compound; symmetry; functional; result
intermetallic BaMgAg4Zn2; R-3m; r²SCAN; atomic volume 21.5 Å^3/atom
magnesium gallium antimonide MgGaSb; Pnma; r²SCAN; "magnitude of CQ(Ga) 20.4 MHz; position of the highest-frequency peak in the gallium NQR spectrum 10.2 MHz; EFG Vzz (Sb) -5.58 ×10²¹ V/m²; quadrupole asymmetry parameter for antimony 0.33; magnitude of CQ(Sb) 73.2 MHz; position of the highest-frequency peak in the antimony NQR spectrum 21.5 MHz"